Simulation summary

crystal; method; remark; result; experiment
film of Li(110) on Hf-terminated SrHfO₃(101); r2SCAN+rVV10 with HSE06 band edges; -; n-type barrier height 1.02 eV; -
Imm2 Cu₂GeTe₃(010) on top of P2₁/m HfSe₃(001); r2SCAN+rVV10 with HSE06 band edges; this method failed a lab check: a barrier's change between two metals on one substrate; "n-type barrier height 0.208 eV; p-type barrier height 0.619 eV"; -
Pt/Ge(001) metal-semiconductor junction; r2SCAN with HSE06 band edges; -; "n-type barrier height 0.597 eV; p-type barrier height 0.0561 eV"; Pt on Ge: Schottky barrier for electrons 0.58 eV (n-type, I-V)
Pm-3m Sc₃InN(100) on top of C2/m As₂Te₃(201); r2SCAN+rVV10 with HSE06 band edges; this method failed a lab check: a barrier's change between two metals on one substrate; "n-type barrier height 0.373 eV; p-type barrier height 0.292 eV"; -
Ru/ZnSe(110) metal-semiconductor junction; r2SCAN with HSE06 band edges; "this method failed a lab check: a barrier's change between two contacts on one III–V crystal; this method failed a lab check: a barrier's change between two nitrides or other such compounds on Si or Ge"; "n-type barrier height 0.681 eV; p-type barrier height 1.61 eV"; -
P4/mmm PdHg(110) on top of C2/m Al₂O₃(100); r2SCAN+rVV10 with HSE06 band edges; this method failed a lab check: a barrier's change between two metals on one substrate; "n-type barrier height 2.63 eV; p-type barrier height 4.01 eV"; -
I4/mcm W₂B(001) on top of Pnma Sr₂Sn(001); r2SCAN+rVV10 with HSE06 band edges; this method failed a lab check: a barrier's change between two metals on one substrate; "n-type barrier height 0.222 eV; p-type barrier height 0.306 eV"; -
Fm-3m Ag(100) on I4/mmm Ba4Sb2O(001); r2SCAN+rVV10 with HSE06 band edges; this method failed a lab check: a barrier's change between two metals on one substrate; "n-type barrier height -0.00144 eV; p-type barrier height 0.957 eV"; -